First-principles data

[r2SCAN on HSE06 geometries] zinc-blende gallium phosphide, P-site N neighboring interstitial H (N_P–H_i), charge 0, spin 1/2, about C3v symmetry, nucleus: H with 1 N at 1.04 Å, part of the defect, 2.12 Å from the atom with the most spin: A_iso(¹H) = -31.9 MHz, ¹H anisotropic hyperfine constant b (A∥ = a + 2b) = 26.1 MHz, Voronoi spin population of the atom = 0.198 electrons
[r2SCAN on HSE06 geometries] MgO [Fm-3m], Li on Mg's site, charge 0, spin 1/2, about C4v symmetry, nucleus: O with 6 Mg at 2.08 to 2.14 Å, 2.94 Å from the atom with the most spin, mean of 4 alike (remark: HSE06, which gave the structure, may spread the hole too far): electric quadrupole interaction constant eQV_zz/h of O-17 = -0.74 MHz, Voronoi spin population of the atom = 0.037 electrons
[RPBE//rev-vdW-DF2] the reaction cyclo[CCHCH2CHCCHCH2CH]* → cyclo[CCCH2CHCCHCH2CH]* + H* on Pt(111): forward barrier Ea,fwd, referenced to the adsorbed reactant = 1.14 eV
[PW6B95-D3(BJ)//ωB97X-D3(BJ)] the reactant complex of the gas-phase protolysis Ta(NH2)2I3 + NH3 → Ta(NH2)3I2 + HI, singlet (remark: not checked against measurements): enthalpy relative to the separated reactants at 298 K = -103.4 kJ/mol
[ωB97M-V/C-PCM//B3LYP-D4] HO2⁻-driven Si-O bond cleavage in water of the low-k OSG cluster model Si(CH3)(OH)2-OSi(OH)3, with HO2⁻ keeping its O-O bond, 3 added explicit waters, c(etchant) = 1 mol/L, along the associative path (remark: this method missed its lab check): G(reactant complex) − G(separated reactants) at 25 °C = -27.0 kJ/mol, G_rel of the 1st TS (forming Si–O bond, 25 °C, zero at separated reactants) = 11.9 kJ/mol, ΔG of the adduct intermediate with respect to the separate reactants at 25 °C = 2.4 kJ/mol, ΔG_TS2 (Si-O breaking + H transfer, T = 25 °C, relative to the free reactants) = 46.1 kJ/mol, Gibbs energy ΔG of the post-reactive complex relative to the reactants at infinite separation (25 °C) = 1.0 kJ/mol
[HSE06-D3(BJ)] SiO2(101) (α-cristobalite, 4.9 single silanols/nm²), band of the bend of OH bonded to Hf and O (the higher in wavenumber of 2 such; one mode per cell) at the reacting site after the step O-HfCl3* + H2O2 → O-HfCl2(OOH)* + HCl (earlier: HfCl4 binds at O-H and loses Cl as HCl), cell covering 1.6 square nanometres (remark: not checked against measurements; the product may have lower forms): IR band intensity per simulation cell (electric field along the surface normal) = 18 km/mol
[r2SCAN] titanium diboride [P6/mmm, No. 191], interstitial N diffusion, highest saddle point for diffusion in the (001) plane, N coordinated by 1 B: lower vibrational energy ħω of N perpendicular to the migration path (host atoms fixed) = 91 meV, ħω of N (stiffer of two modes perpendicular to the path, fixed host) = 99 meV
[HSE06 on r2SCAN geometries] amorphous In-Ga-Zn oxide (In:Ga:Zn = 3:2:1), O atom (bonded to 3 In at 2.03 to 2.12 Å), defect-free, quenched sample 6 (remark: such values missed their lab check; a learned potential made the glass; the sign means little, as η is near 1): nuclear quadrupole coupling constant C_Q of ¹⁷O = 5.28 MHz
[LAK on r2SCAN geometries] amorphous GaZnO_x (Ga/Zn = 1/5), O atom (bonded to 4 Zn; 3.15 Å from the defect) at an O vacancy (charge +2; the missing O was bonded to 5 Zn; nearest metals Zn at 2.3 Å, Zn at 2.3 Å, Zn at 2.4 Å, Zn at 2.6 Å and Zn at 2.7 Å) (remark: such values missed their lab check; a learned potential made the glass; includes a lasting rearrangement of the glass): nuclear quadrupole coupling constant C_Q of ¹⁷O = -2.73 MHz
[r2SCAN+rVV10//rev-vdW-DF2] net deposition reaction WCl5 (g) + 5⁄4 CH3OH (g) -> W (s) + 5⁄4 CO (g) + 5 HCl (g) (remark: this method missed its lab check, putting depositions too far uphill): E_elec(products) − E_elec(reactants) = 3.00 eV, ΔG_rxn (200 °C, each gas at 1 bar) = -0.03 eV, ΔG_rxn (300 °C, each gas at 1 bar) = -0.55 eV, ΔG_rxn (400 °C, each gas at 1 bar) = -1.07 eV
[r2SCAN with HSE06 band edges] Ga3AlP4 [P-43m, No. 215], interstitial Ni (Ni_i), ordered alloy (remark: a lower state may be missing; such peaks were too low in GaN): free-to-bound emission peak (radiative electron capture, initial q = +1) = 1.57 eV
[rev-vdW-DF2] Zr_Se in free-standing monolayer 2H-WSe2 (remark: not checked against measurements): neutral formation energy from hcp Zr and solid Se = 2.48 eV